Computed values

intermetallic Mg<sub>4</sub>Pd<sub>5</sub>Au<sub>4</sub> (I4/m, #87) was studied in DFT (r2SCAN), where its EFG V<sub>zz</sub> (Mg) equals -0.35 ×10²¹ V/m², its asymmetry parameter of the electric field gradient at Mg equals 0.71, its absolute value of eQV_zz/h at the magnesium nucleus equals 1.70 MHz and its highest ν<sub>NQR</sub>(Mg) equals 0.471 MHz.
Within r2SCAN+U, Ni2CrV3(PO4)6 (P1) is found to have an elastic constant C<sub>44</sub> of 65.6 GPa, an elastic constant C<sub>55</sub> of 60.1 GPa, an elastic constant C<sub>66</sub> of 66.4 GPa, an elastic constant C<sub>14</sub> of 4.6 GPa, an elastic constant C<sub>15</sub> of 1.0 GPa and an elastic constant C<sub>16</sub> of -5.0 GPa.